First-principles data

β-N4Si3 (space group P63/m, #176), point defect Se_N, charge -2, spin 1/2, on the N site with 3 Si at a mean 1.74 Å, about C1 symmetry, nucleus: Si with 3 N at 1.79 to 1.86 Å, 1 Se at 2.36 Å and 1 Si at 2.45 Å, 2.99 Å from the atom with the most spin
functional: HSE
remark: this charge is never the stable one; the isotropic part lacks core polarization
eigenvalue of A(²⁹Si) closest to zero: -114 MHz
²⁹Si principal hyperfine coupling constant (intermediate in magnitude): -118 MHz
²⁹Si principal hyperfine coupling constant of largest magnitude: -146 MHz

Mg3CdTe4 (space group P-43m), Co on Cd's site, an ordered alloy
functional: HSE
remark: spin-orbit coupling matters here, and is left out; less sure for a partly filled d or f shell; the host's gap may be too narrow; this method missed its lab check
(0/−) thermodynamic transition level above the valence band edge: 2.29 eV
(0/−) thermodynamic transition level below the conduction band edge: 0.46 eV

W (space group Im-3m, #229), Ni randomly substituted for W, 12.0 defects per 100 lattice sites
functional: r2SCAN on PBEsol geometries
DOS at E_F: 0.63 states/(eV atom)

bare cubic TaN(100), distorted, N atom (bonded to 2 C and Zr, and to Ta of the surface; N-C 1.47 Å, N-Zr 2.19 Å, N-surface Ta 2.31 Å) of intact adsorbed ZrCp(NMe2)3, coverage 0.65 per nm²
functional: PBEsol ΔSCF on r2SCAN+rVV10 geometries
remark: not checked against measurements; the thin slab distorts; the surface is metastable, as it has a lower form; the slab is probably too thin, so it may be 0.4 eV off
core-level N 1s binding-energy shift (relative to N bonded to 2 C and Zr in gaseous ZrCp(NMe2)3, a mean over 3 such atoms, after adding the adsorbate-free surface's work function): 0.19 eV

α-cristobalite SiO2(101) with 4.9 single silanols per nm², reaction O-GaMe2* + MeNH2 → O-GaMe(NHMe)* + CH4 (co-reactant's ligand exchange; following O-H* + GaMe3 → O-GaMe2* + CH4; the grafted Ga is bonded to one O and one OH of the surface), 1.63 nm² cell
functional: RPBE//r2SCAN+rVV10
remark: not checked against measurements; includes a rearrangement of the surface
energy change on reactant adsorption (adsorbed minus separated): -0.74 eV

3C-SiC (space group F-43m), Mn on Si's site, 3C polytype, charge -1, spin 2, about Cs symmetry, nucleus: Si with 4 C at 1.82 to 1.89 Å, 3.11 Å from the atom with the most spin, mean of 2 alike
functional: PBEsol on HSE06 geometries
spin density integrated over the atom's Voronoi cell: 0.030 electrons

NO* → N* + O* on Rh(100)
functional: harmonic transition-state theory on r2SCAN+rVV10//rev-vdW-DF2
remark: the same calculation in rev-vdW-DF2 missed its lab check on barriers
log10 of the rate constant of the forward reaction in s⁻¹ at 200 °C: 7.8
log10 of the rate constant of the forward reaction in s⁻¹ at 300 °C: 8.6
log10 of the rate constant of the forward reaction in s⁻¹ at 400 °C: 9.1
log10 of the site-normalized backward rate constant in s⁻¹ at unit coverages, 300 °C: -2.2

gaseous LaEt2(OH), name: diethyl(hydroxo)lanthanum
functional: CCSD(T)//ωB97X-D3(BJ)
remark: not checked against measurements
vertical IP: 7.57 eV
adiabatic ionisation energy to the rearranged cation: 6.58 eV
EA_ad: 0.41 eV
anion vertical electron detachment energy (VEDE): 0.60 eV

a-Ga-Zn-O (cation ratio Ga:Zn = 2:1), O atom (of those within 4 Å) whose 1s level changes most at an O vacancy holding one H (charge -1; with two electrons trapped on metals)
functional: LAK ΔSCF on r2SCAN geometries
remark: not checked against measurements; a learned potential made the glass; without the cell's charged background, about 0.2 eV higher per unit of positive charge; some sites may ionize in a larger cell; some sites include a lasting rearrangement of the glass
mean O 1s binding energy of 26 sites minus that of all O atoms in the defect-free film: -0.46 eV
E_b(O 1s, lowest of 26 sites) − E_b(O 1s, defect-free film mean): -1.32 eV
XPS binding-energy shift of O 1s from the oxygen average in the defect-free film (highest value among 26 sites): 0.62 eV
chemical shift of the O 1s binding energy with respect to its average in the defect-free film, averaged over the 11 O atoms bound to 2 Ga and 1 Zn: -0.54 eV
chemical shift of the O 1s binding energy with respect to its average in the defect-free film, averaged over the 3 O atoms bound to 2 Ga and 2 Zn: -0.36 eV
avg. ΔBE(O 1s) (7 sites bonded to 3 Ga, vs. mean O BE of the defect-free film): -0.07 eV

bare Ge(100) p(2×2) surface with tilted dimers, surface Ge atom (bonded to 3 Ge, and to O of the adsorbate; 0.6 Å below the adsorbate-free surface's top heavy atom) beside intact adsorbed Si(OEt)4, areal coverage of 0.78 per square nanometer
functional: HSE06 ΔSCF on r2SCAN+rVV10 geometries
remark: its lab check passed, but had no case like this; a 3p hole stands in for the 3d one
Ge 3d5/2 core ionization energy (relative to the vacuum level of the surface with no adsorbate, calibrated using one experimental peak): 34.40 eV
ΔE_B(Ge 3d5/2) relative to the substrate line: 0.58 eV

monoclinic HfO2 (space group P21/c, #14), (Sn_Hf + W_Hf) complex, charge 0, spin 1, about C1 symmetry, nucleus: Hf with 7 O at 2.05 to 2.24 Å, 3.56 Å from the atom with the most spin, mean of 2 alike
functional: PBEsol on HSE06 geometries
remark: hardly checked against measurements for such a metal; the isotropic part lacks core polarization
A_iso(¹⁷⁷Hf): 5.42 MHz
¹⁷⁷Hf anisotropic hyperfine parameter b (A∥ = a + 2b): 0.23 MHz

the reaction 11/3 Ni2Al3(s) + Ni(tmeda)Cl2(g) → 25/3 NiAl(s) + 2 AlN(s) + 2 C(s) + 1/3 [AlCl3]2(g) + 4 CH4(g), tmeda: tetramethylethylenediamine
functional: r2SCAN+rVV10//rev-vdW-DF2
remark: this method missed its lab check, putting depositions too far uphill
ΔE_rxn (electronic): -9.63 eV
reaction free energy at 200 °C with each gas at 1 bar: -12.44 eV
reaction free energy at 300 °C with each gas at 1 bar: -12.93 eV
reaction free energy at 400 °C with each gas at 1 bar: -13.41 eV